First-principles data

La5Pb3As (space group P6_3/mcm), r2SCAN structure
functional: r²SCAN
remark: its Fermi surface is small, so slight doping could change this greatly
ρλ along the a axis at constant λ: 399 ×10⁻¹⁶ Ω m²
product of bulk resistivity and electron mean free path for current along c, with constant mean free path: 251 ×10⁻¹⁶ Ω m²
ρλ product (constant mean free path, from the direction-averaged conductivity): 334 ×10⁻¹⁶ Ω m²

Ba7Al4Ge9 (space group Fmm2), r2SCAN structure, axes c < a < b
functional: HSE06
ρλ along the a axis at constant λ: 123 ×10⁻¹⁶ Ω m²
ρλ along the b axis at constant λ: 103 ×10⁻¹⁶ Ω m²
product of bulk resistivity and electron mean free path for current along c, with constant mean free path: 33.3 ×10⁻¹⁶ Ω m²
ρλ product (constant mean free path, from the direction-averaged conductivity): 62.7 ×10⁻¹⁶ Ω m²

Au3Cd (space group Pm-3m)
functional: LAK
remark: not checked against measurements
ρλ at constant λ: 8.65 ×10⁻¹⁶ Ω m²

Sc3OsC4 (space group Immm), r2SCAN structure, axes a < b < c
functional: HSE06
ρλ along the a axis at constant λ: 28.9 ×10⁻¹⁶ Ω m²
ρλ along the b axis at constant λ: 8.99 ×10⁻¹⁶ Ω m²
product of bulk resistivity and electron mean free path for current along c, with constant mean free path: 108 ×10⁻¹⁶ Ω m²
ρλ product (constant mean free path, from the direction-averaged conductivity): 19.3 ×10⁻¹⁶ Ω m²

Y6Pt13Ga4 (space group Im-3m), r2SCAN structure
functional: PBEsol
ρλ at constant λ: 30.8 ×10⁻¹⁶ Ω m²

KAu4Sn6 (space group Fddd), r2SCAN structure, axes a < b < c
functional: HSE06
ρλ along the a axis at constant λ: 22.2 ×10⁻¹⁶ Ω m²
ρλ along the b axis at constant λ: 18.5 ×10⁻¹⁶ Ω m²
product of bulk resistivity and electron mean free path for current along c, with constant mean free path: 61.3 ×10⁻¹⁶ Ω m²
ρλ product (constant mean free path, from the direction-averaged conductivity): 26.0 ×10⁻¹⁶ Ω m²

Zr5AgPb3 (space group P6_3/mcm), r2SCAN structure
functional: HSE06
ρλ along the a axis at constant λ: 49.7 ×10⁻¹⁶ Ω m²
product of bulk resistivity and electron mean free path for current along c, with constant mean free path: 10.8 ×10⁻¹⁶ Ω m²
ρλ product (constant mean free path, from the direction-averaged conductivity): 22.6 ×10⁻¹⁶ Ω m²

La3Ga4Cl (space group I4/mcm), r2SCAN structure
functional: LAK
ρλ along the a axis at constant λ: 41.1 ×10⁻¹⁶ Ω m²
product of bulk resistivity and electron mean free path for current along c, with constant mean free path: 29.1 ×10⁻¹⁶ Ω m²
ρλ product (constant mean free path, from the direction-averaged conductivity): 36.2 ×10⁻¹⁶ Ω m²

Zr3Te (space group I-4), r2SCAN structure
functional: PBEsol
ρλ along the a axis at constant λ: 40.8 ×10⁻¹⁶ Ω m²
product of bulk resistivity and electron mean free path for current along c, with constant mean free path: 41.7 ×10⁻¹⁶ Ω m²
ρλ product (constant mean free path, from the direction-averaged conductivity): 41.1 ×10⁻¹⁶ Ω m²

Y2BiO2 (space group I4/mmm), r2SCAN structure
functional: PBEsol
ρλ along the a axis at constant λ: 17.8 ×10⁻¹⁶ Ω m²
product of bulk resistivity and electron mean free path for current along c, with constant mean free path: 6500 ×10⁻¹⁶ Ω m²
ρλ product (constant mean free path, from the direction-averaged conductivity): 26.6 ×10⁻¹⁶ Ω m²

Nb2OsB2 (space group P4/mnc), r2SCAN structure
functional: LAK
ρλ along the a axis at constant λ: 19.3 ×10⁻¹⁶ Ω m²
product of bulk resistivity and electron mean free path for current along c, with constant mean free path: 16.5 ×10⁻¹⁶ Ω m²
ρλ product (constant mean free path, from the direction-averaged conductivity): 18.3 ×10⁻¹⁶ Ω m²

LaIrIn2 (space group Cmcm), r2SCAN structure, axes a < c < b
functional: LAK
ρλ along the a axis at constant λ: 19.3 ×10⁻¹⁶ Ω m²
ρλ along the b axis at constant λ: 20.8 ×10⁻¹⁶ Ω m²
product of bulk resistivity and electron mean free path for current along c, with constant mean free path: 16.0 ×10⁻¹⁶ Ω m²
ρλ product (constant mean free path, from the direction-averaged conductivity): 18.5 ×10⁻¹⁶ Ω m²

ScRuSi (space group Pnma)
functional: RPBE
remark: not checked against measurements
ρλ along the a axis at constant λ: 24.1 ×10⁻¹⁶ Ω m²
ρλ along the b axis at constant λ: 9.71 ×10⁻¹⁶ Ω m²
product of bulk resistivity and electron mean free path for current along c, with constant mean free path: 13.6 ×10⁻¹⁶ Ω m²
direction-averaged ρ₀λ product (constant mean free path approximation): 13.8 ×10⁻¹⁶ Ω m²

LuCuSi (space group P6_3/mmc), r2SCAN structure
functional: PBEsol
ρλ along the a axis at constant λ: 18.1 ×10⁻¹⁶ Ω m²
product of bulk resistivity and electron mean free path for current along c, with constant mean free path: 26.0 ×10⁻¹⁶ Ω m²
ρλ product (constant mean free path, from the direction-averaged conductivity): 20.1 ×10⁻¹⁶ Ω m²

CsCl-type LaIn (space group Pm-3m), r2SCAN structure
functional: LAK
remark: the lattice has imaginary phonons at 295 K in one or more functionals
ρλ at constant λ: 34.6 ×10⁻¹⁶ Ω m²

Hf3Cu4Ge2 (space group P-62m), r2SCAN structure
functional: HSE06
ρλ along the a axis at constant λ: 28.7 ×10⁻¹⁶ Ω m²
product of bulk resistivity and electron mean free path for current along c, with constant mean free path: 29.9 ×10⁻¹⁶ Ω m²
ρλ product (constant mean free path, from the direction-averaged conductivity): 29.1 ×10⁻¹⁶ Ω m²

Heusler AgAuZn2, r2SCAN structure
functional: r²SCAN
ρλ at constant λ: 8.54 ×10⁻¹⁶ Ω m²

La2Ni5C3 (space group P4/mbm), r2SCAN structure
functional: r²SCAN with spin–orbit coupling
ρλ along the a axis at constant λ: 88.6 ×10⁻¹⁶ Ω m²
product of bulk resistivity and electron mean free path for current along c, with constant mean free path: 79.5 ×10⁻¹⁶ Ω m²
ρλ product (constant mean free path, from the direction-averaged conductivity): 85.4 ×10⁻¹⁶ Ω m²

LiCu2Sn (space group P6_3/mmc), r2SCAN structure
functional: r²SCAN
ρλ along the a axis at constant λ: 14.0 ×10⁻¹⁶ Ω m²
product of bulk resistivity and electron mean free path for current along c, with constant mean free path: 12.3 ×10⁻¹⁶ Ω m²
ρλ product (constant mean free path, from the direction-averaged conductivity): 13.4 ×10⁻¹⁶ Ω m²

Ni5Al3 (space group Cmmm), r2SCAN structure, axes c < a < b
functional: LAK
ρλ along the a axis at constant λ: 10.2 ×10⁻¹⁶ Ω m²
ρλ along the b axis at constant λ: 20.2 ×10⁻¹⁶ Ω m²
product of bulk resistivity and electron mean free path for current along c, with constant mean free path: 11.4 ×10⁻¹⁶ Ω m²
ρλ product (constant mean free path, from the direction-averaged conductivity): 12.8 ×10⁻¹⁶ Ω m²

rhodium diselenide (space group Pnma), r2SCAN structure, axes b < c < a
functional: r²SCAN
remark: it has a gap, or nearly one, in some functional, so may be no metal
ρλ along the a axis at constant λ: 119 ×10⁻¹⁶ Ω m²
ρλ along the b axis at constant λ: 177 ×10⁻¹⁶ Ω m²
product of bulk resistivity and electron mean free path for current along c, with constant mean free path: 136 ×10⁻¹⁶ Ω m²
ρλ product (constant mean free path, from the direction-averaged conductivity): 140 ×10⁻¹⁶ Ω m²

NiSb3 (space group Im-3), r2SCAN structure
functional: HSE06
ρλ at constant λ: 17.3 ×10⁻¹⁶ Ω m²

CaPtP (space group Pmc2_1), r2SCAN structure, axes a < c < b
functional: PBEsol
remark: it has a gap, or nearly one, in some functional, so may be no metal
ρλ along the a axis at constant λ: 110 ×10⁻¹⁶ Ω m²
ρλ along the b axis at constant λ: 131 ×10⁻¹⁶ Ω m²
product of bulk resistivity and electron mean free path for current along c, with constant mean free path: 227 ×10⁻¹⁶ Ω m²
ρλ product (constant mean free path, from the direction-averaged conductivity): 142 ×10⁻¹⁶ Ω m²

Zr4Al3 (space group P6/mmm), r2SCAN structure
functional: r²SCAN
ρλ along the a axis at constant λ: 21.8 ×10⁻¹⁶ Ω m²
product of bulk resistivity and electron mean free path for current along c, with constant mean free path: 12.1 ×10⁻¹⁶ Ω m²
ρλ product (constant mean free path, from the direction-averaged conductivity): 17.2 ×10⁻¹⁶ Ω m²

CsCl-type AgCd
functional: TASK
remark: not checked against measurements; the lattice has imaginary phonons at 295 K in one or more functionals
ρλ at constant λ: 9.03 ×10⁻¹⁶ Ω m²

LaPt2Ge2 (space group P4/nmm), r2SCAN structure
functional: HSE06
ρλ along the a axis at constant λ: 10.8 ×10⁻¹⁶ Ω m²
product of bulk resistivity and electron mean free path for current along c, with constant mean free path: 52.6 ×10⁻¹⁶ Ω m²
ρλ product (constant mean free path, from the direction-averaged conductivity): 14.7 ×10⁻¹⁶ Ω m²

V3CAs (space group Cmcm), r2SCAN structure, axes a < c < b
functional: r²SCAN with spin–orbit coupling
ρλ along the a axis at constant λ: 10.9 ×10⁻¹⁶ Ω m²
ρλ along the b axis at constant λ: 17.5 ×10⁻¹⁶ Ω m²
product of bulk resistivity and electron mean free path for current along c, with constant mean free path: 11.3 ×10⁻¹⁶ Ω m²
ρλ product (constant mean free path, from the direction-averaged conductivity): 12.6 ×10⁻¹⁶ Ω m²

L12 PdCu3 (space group Pm-3m), r2SCAN structure
functional: PBEsol
ρλ at constant λ: 8.13 ×10⁻¹⁶ Ω m²

tetragonal yttrium dicarbide (space group I4/mmm), r2SCAN structure
functional: PBEsol
ρλ along the a axis at constant λ: 12.0 ×10⁻¹⁶ Ω m²
product of bulk resistivity and electron mean free path for current along c, with constant mean free path: 8.25 ×10⁻¹⁶ Ω m²
ρλ product (constant mean free path, from the direction-averaged conductivity): 10.4 ×10⁻¹⁶ Ω m²

Sc5Ge3 (space group P6_3/mcm), r2SCAN structure
functional: r²SCAN
ρλ along the a axis at constant λ: 39.5 ×10⁻¹⁶ Ω m²
product of bulk resistivity and electron mean free path for current along c, with constant mean free path: 29.1 ×10⁻¹⁶ Ω m²
ρλ product (constant mean free path, from the direction-averaged conductivity): 35.3 ×10⁻¹⁶ Ω m²

V3S (space group I-42m), r2SCAN structure
functional: LAK
ρλ along the a axis at constant λ: 26.2 ×10⁻¹⁶ Ω m²
product of bulk resistivity and electron mean free path for current along c, with constant mean free path: 15.1 ×10⁻¹⁶ Ω m²
ρλ product (constant mean free path, from the direction-averaged conductivity): 21.1 ×10⁻¹⁶ Ω m²

Heusler Ni2ScAl, r2SCAN structure
functional: r²SCAN
ρλ at constant λ: 8.97 ×10⁻¹⁶ Ω m²